According to BLYP, BiO12Pb3V3 (Cc) has a volume of 18 Å³/atom.